Computed values

* ScAuSn (P-62m): HSE06 DOS within ~0.4 eV of EF 0.330 states/eV per atom